Task: estimate the PBEsol on r²SCAN+rVV10 geometries result for a free-standing (110) film of 6 cation layers cut from tetragonal (P42/nmc) HfO2 (indexed on a 3.6 × 3.6 × 5.2 Å cell, bare, held to its symmetry) (remark: not checked against measurements; keeps its phase only while its symmetry is held).
Answer: surface energy (mean of both faces) 1.9 J/m2, energy relative to the bulk monoclinic (P21/c) phase 655.2 meV per cation and magnitude of the difference between its faces' vacuum levels 0.00 eV

Q: What does LDA on r²SCAN+rVV10 geometries give for a vacuum-separated Hf0.5Zr0.5O2 (001) slab containing 6 cation planes and constructed from the tetragonal structure (space group P42/nmc) (Miller indices referred to a 3.6 × 3.6 × 5.2 Å cell, alternating Hf and Zr planes, 1 O adsorbed as peroxide per 26 Å² cell on each surface) (remark: not checked against measurements)?
A: The surface energy (mean of both faces, relative to the crystal and free O2 at 0 K) is 1.4 J/m2, the energy relative to the bulk monoclinic (P21/c) phase and free O2 at 0 K is 468.3 meV per cation, the energy of the crystal that it was cut from relative to the bulk monoclinic (P21/c) phase is 84.5 meV per cation, the energy change from the bare film (per O added as a peroxide, taking up O2, negative if favorable) is -0.423 eV and the magnitude of the difference between its faces' vacuum levels is 0.00 eV.

Q: What does PBEsol on r²SCAN+rVV10 geometries give for a vacuum-separated ZrO2 (110) slab containing 6 cation planes and constructed from the tetragonal structure (space group P42/nmc) (indexed with a = 3.6 Å, b = 3.6 Å, c = 5.2 Å, clean slab biaxially strained by +1.5%, symmetry fixed) (remark: not checked against measurements; keeps its phase only while its symmetry is held)?
A: The surface energy (mean of both faces, relative to the equally strained crystal) is 1.9 J/m2, the energy relative to the bulk monoclinic (P21/c) phase without strain is 647.3 meV per cation and the magnitude of the difference between its faces' vacuum levels is 0.00 eV.

Task: estimate the PBEsol on r²SCAN+rVV10 geometries result for a freestanding rutile-type SnO2 (P42/mnm) nanosheet with (101) faces and a thickness of 6 cation layers (uncapped, lattice free to relax in plane, pre-relaxation areas) (remark: not checked against measurements).
Answer: surface energy (mean of both faces) 1.5 J/m2, energy relative to the bulk rutile (P42/mnm) phase 437.0 meV per cation and magnitude of the difference between its faces' vacuum levels 0.00 eV

Q: What does PBEsol on r²SCAN+rVV10 geometries give for a free-standing (100) film of 6 cation layers cut from body-centred tetragonal (P42/mnm) GaN (hkl for a 5.5 × 5.5 × 3.2 Å cell, 2×1 in-plane cell, +2 HF per face per 35 Å²) (remark: not checked against measurements)?
A: The surface energy (mean of both faces, relative to the crystal and free HF at 0 K) is -0.7 J/m2, the energy relative to the bulk wurtzite (P63mc) phase and free HF at 0 K is -4.9 meV per cation, the energy of the crystal that it was cut from relative to the bulk wurtzite (P63mc) phase is 114.1 meV per cation and the energy change from the bare film (per HF taken up, negative if favorable) is -2.031 eV.

Task: estimate the one-shot HSE06 on r²SCAN+rVV10 orbitals and geometries result for a free-standing (001) film of 6 cation layers cut from brookite (Pbca) TiO2 (indexed on a 9.2 × 5.4 × 5.1 Å cell, with 2 HCl taken up on each face per 50 Å² cell) (remark: not checked against measurements).
Answer: surface energy (mean of both faces, relative to the crystal and free HCl at 0 K) 0.3 J/m2 and energy change from the bare film (per HCl taken up, negative if favorable) -0.962 eV

Q: What does rev-vdW-DF2 give for the (103) surface of Al3Ti (I4/mmm) (outer planes as cut: Al/Al/Ti/Al at depths of 0.0/0.6/1.1/1.7 Å, axes: 3.8 × 3.8 × 8.6 Å) (remark: not checked against measurements)?
A: The surface energy (at mid-range chemical potentials) is 1.9 J/m2, the surface energy (Al-poor limit) is 1.9 J/m2 and the surface energy (Al-rich limit) is 1.8 J/m2.